Simulation summary

When Zr₃S₃Se₂Te (Cm) (-1.5% biaxial strain in the (001) plane) is calculated with r²SCAN+D3(BJ), the average volume per atom is 24.8 Å^3/atom.
When Mn4Co2GaSi (P-4m2) (+2.4% biaxial strain in the (001) plane) is calculated with PBEsol (remark: doubtful), the strain component in the direction normal to (001) is -2.500 %.